bare Ru(0001) versus amorphous SiO2 with 4.1 OH per nm², initial uptake of triethylaluminium with no inhibitor, precursor at 10 Pa by transition-state theory on optB88-vdW//r²SCAN+rVV10 (no better than guessing on published processes) (remark: r2SCAN+rVV10 missed its lab check on sticking probabilities; first steps on ideal surfaces, not a film's selectivity; one patch of a glass that a learned potential made; the slab has a lower form; this approach missed its lab check on selectivity; uptake on Ru(0001) may be too high) => log10 of the ratio of the uptake rate on Ru(0001) to that on SiO$_{2}$ at 150 °C 0.0, log10 of the ratio of the uptake rate on Ru(0001) to that on SiO$_{2}$ at 250 °C 0.0, log10 of the ratio of the uptake rate on Ru(0001) to that on SiO$_{2}$ at 350 °C 0.0